Computed values

Li2MgTiO4 in Imm2; r2SCAN+U; heat of formation -2.89 eV per atom